Computed values

formula	symmetry	theory	result
calcium manganese oxide Ca2Mn3O8	C2/m, #12	r²SCAN+U	highest lattice vibrational frequency 722 1/cm; highest LO phonon frequency at Γ 715 1/cm; phonon band centre 402 1/cm; Debye temperature from the first moment of the phonon density of states 772 K; widest phononic band gap 0 1/cm; vibrational zero-point energy 74.8 meV atom⁻¹
indium gallium arsenide InGa2As3	Cc, #9	r²SCAN+rVV10	highest lattice vibrational frequency 279 1/cm; highest LO phonon frequency at Γ 279 1/cm; phonon band centre 170 1/cm; Debye temperature from the first moment of the phonon density of states 326 K; widest phononic band gap 0 1/cm; vibrational zero-point energy 31.6 meV atom⁻¹
BaTiF5	C2/c	r²SCAN+U	highest lattice vibrational frequency 672 1/cm; highest LO phonon frequency at Γ 672 1/cm; phonon band centre 238 1/cm; Debye temperature from the first moment of the phonon density of states 456 K; widest phononic band gap 8 1/cm; vibrational zero-point energy 44.2 meV atom⁻¹
delafossite AgAlO2	R-3m	DFT-r2SCAN	highest lattice vibrational frequency 820 1/cm; highest LO phonon frequency at Γ 820 1/cm; phonon band centre 391 1/cm; Debye temperature from the first moment of the phonon density of states 750 K; widest phononic band gap 0 1/cm; vibrational zero-point energy 72.7 meV atom⁻¹
iridium antimonide IrSb2	P2_1/c, #14	DFT-r2SCAN	highest lattice vibrational frequency 234 1/cm; phonon band centre 151 1/cm; Debye temperature from the first moment of the phonon density of states 290 K; widest phononic band gap 0 1/cm; vibrational zero-point energy 28.1 meV atom⁻¹; specific isochoric heat capacity cv at T = 298 K 0.164 J/(g K)
La3AlCrSe7	P1	r²SCAN+rVV10	highest lattice vibrational frequency 403 1/cm; highest LO phonon frequency at Γ 397 1/cm; phonon band centre 145 1/cm; Debye temperature from the first moment of the phonon density of states 278 K; widest phononic band gap 121 1/cm; vibrational zero-point energy 27.0 meV atom⁻¹
titanium tantalum carbide Ti3TaC4	Cmmm, #65	DFT-r2SCAN	highest lattice vibrational frequency 776 1/cm; phonon band centre 429 1/cm; Debye temperature from the first moment of the phonon density of states 823 K; widest phononic band gap 82 1/cm; vibrational zero-point energy 79.8 meV atom⁻¹; specific isochoric heat capacity cv at T = 298 K 0.373 J/(g K)
D019 Mn3Ga	P63/mmc	DFT-r2SCAN	highest lattice vibrational frequency 254 1/cm; phonon band centre 166 1/cm; Debye temperature from the first moment of the phonon density of states 319 K; widest phononic band gap 0 1/cm; vibrational zero-point energy 30.9 meV atom⁻¹; specific isochoric heat capacity cv at T = 298 K 0.402 J/(g K)
Ca4SbAsO	I4mm, #107	DFT-r2SCAN	highest lattice vibrational frequency 450 1/cm; highest LO phonon frequency at Γ 422 1/cm; phonon band centre 184 1/cm; Debye temperature from the first moment of the phonon density of states 352 K; widest phononic band gap 12 1/cm; vibrational zero-point energy 34.1 meV atom⁻¹
monoclinic GeP	C2/m, #12	r²SCAN+rVV10	highest lattice vibrational frequency 386 1/cm; highest LO phonon frequency at Γ 384 1/cm; phonon band centre 241 1/cm; Debye temperature from the first moment of the phonon density of states 462 K; widest phononic band gap 31 1/cm; vibrational zero-point energy 44.8 meV atom⁻¹
Yb-Cu-Bi compound YbCuBi	P6_3mc, #186	DFT-r2SCAN	highest lattice vibrational frequency 150 1/cm; phonon band centre 92 1/cm; Debye temperature from the first moment of the phonon density of states 176 K; widest phononic band gap 22 1/cm; vibrational zero-point energy 17.1 meV atom⁻¹; specific isochoric heat capacity cv at T = 298 K 0.165 J/(g K)
zinc tin oxide Zn2Sn3O8	C2/m, #12	DFT-r2SCAN	highest lattice vibrational frequency 669 1/cm; highest LO phonon frequency at Γ 669 1/cm; phonon band centre 360 1/cm; Debye temperature from the first moment of the phonon density of states 690 K; widest phononic band gap 0 1/cm; vibrational zero-point energy 66.9 meV atom⁻¹
C18H14CuN8	P-1, #2	r²SCAN+rVV10	highest lattice vibrational frequency 3240 1/cm; phonon band centre 1051 1/cm; Debye temperature from the first moment of the phonon density of states 2017 K; widest phononic band gap 788 1/cm; vibrational zero-point energy 195.5 meV atom⁻¹; specific isochoric heat capacity cv at T = 298 K 1.06 J/(g K)
RhRuF6	R-3	DFT-r2SCAN	highest lattice vibrational frequency 607 1/cm; highest LO phonon frequency at Γ 607 1/cm; phonon band centre 321 1/cm; Debye temperature from the first moment of the phonon density of states 616 K; widest phononic band gap 10 1/cm; vibrational zero-point energy 59.8 meV atom⁻¹
MgGa2SiN4	I-42m, #121	DFT-r2SCAN	highest lattice vibrational frequency 923 1/cm; highest LO phonon frequency at Γ 923 1/cm; phonon band centre 477 1/cm; Debye temperature from the first moment of the phonon density of states 914 K; widest phononic band gap 88 1/cm; vibrational zero-point energy 88.6 meV atom⁻¹
copper gallium aluminum sulfide Cu2GaAlS4	I-42m, #121	DFT-r2SCAN	highest lattice vibrational frequency 468 1/cm; highest LO phonon frequency at Γ 467 1/cm; phonon band centre 235 1/cm; Debye temperature from the first moment of the phonon density of states 450 K; widest phononic band gap 44 1/cm; vibrational zero-point energy 43.6 meV atom⁻¹